DFT results

1. AlRh in No. 221, vacancy-mediated Ti diffusion, at a Rh lattice site with a paired Rh vacancy, rich limits bounded by the pure elements or by spontaneously forming vacancies, no competing compounds included: r2SCAN meta-GGA (remark: this method missed its lab check; an upper bound; diffusion in real samples may be far faster) activation energy for diffusion including vacancy formation in the rhodium-rich limit 5.30 eV, activation energy for diffusion including vacancy formation in the aluminum-rich limit 3.51 eV
2. Ti3SiC2 in No. 194, vacancy-mediated La diffusion, Si-site substitutional–vacancy pair, vacancy also on the Si site: r2SCAN meta-GGA (remark: this method missed its lab check; diffusion in real samples may be far faster) activation energy for diffusion including the vacancy formation energy relative to bulk silicon 2.65 eV